Crystal  Symmetry  Functional  Remark  Formation energy referenced to the I-4 phases of K2TlFeO4 and Rb2TlFeO4 [meV per atom]
RbKTlFeO4  I-4, no. 82  MACE-MPA-0+D3(BJ) (machine-learned potential)  not the ground state  6.968